ZnAl₂GeO₆ (space group #146)
functional: r2SCAN
mean atomic volume: 9 Å3/atom